First-principles data

At the HSE06 hybrid DFT level, the neutral Sn_Au defect (site 5 of 5) in Au5GaSn4 (No. 1) (30-atom supercell, elemental reference states) (remark: doubtful: it includes the strain energy of another functional's geometry) shows a formation energy of 0.6 eV.

According to r2SCAN+D3(BJ)-ATM, the neutral V_S defect in AuAlS2 (No. 84) (32-atom supercell, elemental reference states) has a formation energy of 2.2 eV.

According to SOGGA, the neutral V_I defect (next to 1 K, 3 Rb and 2 Tl) in Rb2KTlI4 (No. 10) (32-atom supercell, elemental reference states) (remark: doubtful: it includes the strain energy of another functional's geometry) has a formation energy of 3.3 eV.

At the BLYP level, the neutral Al_La defect in La2CuZn4Al3 (No. 115) (30-atom supercell, elemental reference states) (remark: doubtful: it includes the strain energy of another functional's geometry) shows a formation energy of 2.7 eV.

At the DFT (PBEsol) level, the neutral Ta_Mo defect (site 1 of 7) in Ta2Mo13 (No. 2) (30-atom supercell, Mo-rich conditions) shows a formation energy of 0.0 eV.

According to DFT (PBEsol), a neutral Zn-on-Ag antisite in Sc4AgCu2Zn (R-3m) (32-atom cell, from the pure elements) has a formation energy of -0.2 eV.

At the WC level, the neutral V_Se defect (6-fold site) in Sr3La3ScSe8 (No. 166) (30-atom supercell, elemental reference states) (remark: doubtful: it includes the strain energy of another functional's geometry) shows a formation energy of 5.1 eV.

At the r2SCAN meta-GGA level, a neutral Te vacancy (next to 2 Hg and 2 Zn) in Hg3Zn3Se4Te2 (Cm) (36-atom cell, from the pure elements) shows a formation energy of 1.4 eV.